Cs2MnCl2F2 (I4/mmm, #139) by HSE → theoretical minimum direct band gap 5.89 eV
Na2ScGaBr6 (R3, #146) by HSE → theoretical minimum direct band gap 3.50 eV, theoretical electronic band gap Eg with SOC included 3.37 eV
CaBi2RhO6 (P21/c, #14) by HSE → theoretical minimum direct band gap 0.88 eV
NaTl2YF6 (C2/m, #12) by HSE → theoretical minimum direct band gap 5.46 eV, theoretical electronic band gap Eg with SOC included 5.25 eV, theoretical Eg^dir (with SOC) 5.25 eV